Computed values

NbB2 [P6/mmm], Cu migration by the vacancy mechanism, on Nb's site, paired with a vacancy of Nb; RPBE on r2SCAN geometries (remark: the same calculation in r2SCAN missed its lab check); diffusion activation energy at constant vacancy concentration: 4.87 eV
copper dialuminide [I4/mcm], gold diffusion by exchange with a vacancy, substitutional on the Al site, paired with V_Al; RPBE on r2SCAN geometries (remark: the same calculation in r2SCAN missed its lab check; an upper bound); diffusion activation energy at constant vacancy concentration: 0.26 eV
moly disilicide [I4/mmm], silver diffusion by exchange with a vacancy, substitutional on the Mo site, paired with V_Mo; PBEsol on r2SCAN geometries (remark: the same calculation in r2SCAN missed its lab check; may not be converged with the cell's size; an upper bound); diffusion activation energy at constant vacancy concentration: 6.05 eV
dititanium nitride [P4_2/mnm], lithium diffusion by exchange with a vacancy, substitutional on the Ti site, paired with V_Ti; optB86b-vdW on r2SCAN geometries (remark: the same calculation in r2SCAN missed its lab check); diffusion activation energy at constant vacancy concentration: 1.95 eV
pentatitanium trisilicide [P6_3/mcm], tin diffusion by exchange with a vacancy, substitutional on the Ti site, paired with V_Ti; optB86b-vdW on r2SCAN geometries (remark: the same calculation in r2SCAN missed its lab check; an upper bound); diffusion activation energy at constant vacancy concentration: 2.18 eV
tantalum(III) nitride [P-6m2], aluminum diffusion by exchange with a vacancy, substitutional on the N site, paired with V_N; PBEsol on r2SCAN geometries (remark: the same calculation in r2SCAN missed its lab check; may not be converged with the cell's size; an upper bound); diffusion activation energy at constant vacancy concentration: 2.97 eV
tungsten silicide [I4/mmm], tin diffusion by exchange with a vacancy, substitutional on the Si site, paired with V_Si; r2SCAN (remark: this method missed its lab check; may not be converged with the cell's size); diffusion activation energy at constant vacancy concentration: 0.36 eV
nickel monoaluminide [Pm-3m], indium diffusion by exchange with a vacancy, substitutional on the Al site, paired with V_Al; PBEsol on r2SCAN geometries (remark: the same calculation in r2SCAN missed its lab check; an upper bound); diffusion activation energy at constant vacancy concentration: 1.80 eV
molybdenum mononitride [Pnma], copper diffusion by exchange with a vacancy, on the Mo site, paired with a V_Mo, axes b < c < a; r2SCAN (remark: this method missed its lab check; the perfect host can distort, which makes this less sure; a structure wasn't relaxed in its final electronic state); diffusion activation energy at constant vacancy concentration: 2.23 eV
titanium disilicide [Fddd], platinum diffusion by exchange with a vacancy, substitutional on the Si site, paired with V_Si, lattice parameters a < b < c; PBEsol on r2SCAN geometries (remark: the same calculation in r2SCAN missed its lab check; an upper bound); diffusion activation energy at constant vacancy concentration: 0.27 eV
dimolybdenum nitride [I4_1/amd], silicon diffusion by exchange with a vacancy, substitutional on the Mo site, paired with V_Mo; optB86b-vdW on r2SCAN geometries (remark: the same calculation in r2SCAN missed its lab check; the host's order may not be its lowest; the perfect host can distort, which makes this less sure; may not be converged with the cell's size); diffusion activation energy at constant vacancy concentration: 2.25 eV
niobium(III) nitride [P-6m2], cobalt diffusion by exchange with a vacancy, substitutional on the N site, paired with V_N; PBEsol on r2SCAN geometries (remark: the same calculation in r2SCAN missed its lab check; a lower path may be missing); diffusion activation energy at constant vacancy concentration: 1.72 eV
ruthenium monoaluminide [Pm-3m], cobalt diffusion by exchange with a vacancy, substitutional on the Ru site, paired with V_Ru; PBEsol on r2SCAN geometries (remark: the same calculation in r2SCAN missed its lab check; an upper bound); diffusion activation energy at constant vacancy concentration: 2.34 eV
titanium(III) nitride [Fm-3m], tungsten diffusion by exchange with a vacancy, substitutional on the Ti site, paired with V_Ti; optB86b-vdW on r2SCAN geometries (remark: the same calculation in r2SCAN missed its lab check); diffusion activation energy at constant vacancy concentration: 4.22 eV
HfN [Fm-3m], Si migration by the vacancy mechanism, on N's site, paired with a vacancy of N; optB86b-vdW on r2SCAN geometries (remark: the same calculation in r2SCAN missed its lab check); diffusion activation energy at constant vacancy concentration: 3.32 eV
tungsten monocarbide [P-6m2], molybdenum diffusion by exchange with a vacancy, substitutional on the W site, paired with V_W; optB86b-vdW on r2SCAN geometries (remark: the same calculation in r2SCAN missed its lab check); diffusion activation energy at constant vacancy concentration: 3.91 eV